First-principles data

## LuSi (No. 63)
DFT-PBEsol results
volume: 19 A^3/atom